Simulation summary

* lone Ir adatom on 3% biaxially compressed Cu(110): transition-state theory on RPBE with r2SCAN+rVV10's prefactor (remark: not checked against measurements; the adatom is metastable, as it's lower once it enters or rearranges the surface; the adatom is partly embedded, or the surface buckles under it; the prefactor is assumed, and may be tenfold off) single-path hopping rate in the most favourable direction at 25 °C 2.1e+08 s⁻¹, single-path hopping rate in the most favourable direction at 100 °C 1.6e+09 s⁻¹, single-path hopping rate in the most favourable direction at 250 °C 1.6e+10 s⁻¹, single-path hopping rate in the most favourable direction at 400 °C 5.8e+10 s⁻¹
* single Mo adatom on Co(0001) with Ag in a quarter of its top layer: transition-state theory on RPBE (remark: not checked against measurements; functionals disagree on its spin; the added element's arrangement is assumed) single-path hopping rate in the most favourable direction at 25 °C 1.5e-08 s⁻¹, single-path hopping rate in the most favourable direction at 100 °C 0.00021 s⁻¹, single-path hopping rate in the most favourable direction at 250 °C 11 s⁻¹, single-path hopping rate in the most favourable direction at 400 °C 4700 s⁻¹